Sr2PdHg (space group Fm-3m)
functional: r2SCAN+rVV10
mass density: 7.26 g/cm³
energy above the lowest-energy combination of other phases: 78 meV/atom
E_coh: 2.77 eV per atom
density of states at the Fermi level: 0.69 per eV per atom